{"formula": "amorphous nickel-tungsten-boron (50 at.% Ni, 38 at.% W and 12 at.% B)", "xc": "r²SCAN", "remark": "a learned potential made the glass", "Kubo-Greenwood resistivity at room temperature [μΩ cm]": 145}
{"formula": "amorphous Al33Si31Hf24Mg12 oxide", "xc": "r2SCAN+rVV10", "remark": "a learned potential made the glass", "Born effective charge averaged over Al atoms [e]": 2.86, "Born effective charge averaged over Hf atoms [e]": 4.55, "Born effective charge averaged over Mg atoms [e]": 2.13, "Born effective charge averaged over O atoms [e]": -1.93, "Born effective charge averaged over Si atoms [e]": 3.30}